crystal & symmetry & case & functional & remark & surface energy [J/m²] \\
\hline
trigonal Co$_4$Rh$_2$O$_9$(10$\bar{1}$0) & P$\bar{3}$c1, #165 & no spin & r2SCAN & - & 2.37 \\
orthorhombic BaSn$_5$S$_6$(301) & Pmn2$_1$, #31 & - & r2SCAN+rVV10 & - & 0.39 \\
Aurivillius-phase Bi$_2$W$_2$O$_9$(211) & Pbcn, #60 & - & r2SCAN & - & 0.72 \\
SrMg2N2 & P-3m1 & (0001) surface & r2SCAN & - & 1.06 \\
monoclinic Li$_3$BeGeP$_3$(001) & Cm, #8 & - & r2SCAN & may be polar & 0.63 \\
Bi2MnTiO6 & R3 & (01-12) surface & r2SCAN & may be polar & 0.68 \\
Cd2Nb2O7 & Fd-3m & (111) surface & r2SCAN & - & 1.23 \\
rhombohedral Ca$_3$Sc$_4$O$_8$(11$\bar{2}$3) & R$\bar{3}$m, #166 & - & r2SCAN & - & 1.09 \\